Computed values

formula & space group & case & theory & result \\
\hline
Mn$_2$Fe$_3$Ni$_5$ & P2/m, #10 & neutral Mn antisite on the Ni site (site 3 of 3), 30-atom cell & r2SCAN & degree of spin polarisation around E$_F$ -35.31 %; total magnetic moment per cell 57.44 μB; maximum spin magnetic moment on a single atom 3.479 μB \\
SnGe4Si7 & P3m1 & As substituting for Si (site 1 of 7), 1 in 28 & r2SCAN & computed energy gap between occupied and unoccupied states 0.000 eV \\